1. 2H-MoSe₂ (P63/mmc) containing 2.0×10²¹ cm⁻³ substitutional Sb_Se defects (6.25% of Se sites), bulk layered structure, periodically repeated neutral impurities, r2SCAN+rVV10 lattice of the pure host, spin-orbit coupling not included: r2SCAN on r2SCAN+rVV10 geometries (remark: not checked against measurements) Sb share of the CB edge 2.2 %, difference in conduction band edge energy between spin channels (minority minus majority) 0.032 eV